DFT results

* Sr3Mn2FeO9 (P3m1), neutral Sr vacancy (site 2 of 3), 45-atom cell, from the pure elements: r2SCAN E_f 9.15 eV
* LaOH (F-43m), neutral Li interstitial, 24-atom cell, from the pure elements: PBEsol E_f 1.34 eV
* CaZnIn (P31m, trigonal), neutral Zn vacancy (V_{Zn}), 27 atoms per supercell, pure elements as reference: PET-OMAD-S (machine-learned potential) E_f 1.03 eV
* Rb2PdBr4Cl2 (I4/mmm, tetragonal), neutral Cl vacancy (V_{Cl}), 36 atoms per supercell, pure elements as reference: HSE06 (remark: doubtful: it includes the strain energy of another functional's geometry) E_f 0.74 eV
* Mg3Y3CuZnGa (P3), neutral Ga-on-Y antisite, 27-atom cell, from the pure elements: LDA (remark: doubtful: it includes the strain energy of another functional's geometry) E_f 1.70 eV
* Ba2GaTe4 (P2_1/m, monoclinic), neutral Te vacancy (V_{Te}) (site 3 of 3), 28 atoms per supercell, pure elements as reference: PET-OMAD-S (machine-learned potential) E_f 0.83 eV
* Na2AgAsS4 (I-4, tetragonal), neutral S-on-Ag antisite (S_{Ag}), 32 atoms per supercell, pure elements as reference: WC (remark: doubtful: it includes the strain energy of another functional's geometry) E_f 0.81 eV
* MgCdZn5O7 (R3m, rhombohedral), neutral Cd-on-Zn antisite (Cd_{Zn}) (site 3 of 5), 42 atoms per supercell, pure elements as reference: AM05 (remark: doubtful: it includes the strain energy of another functional's geometry) E_f 1.00 eV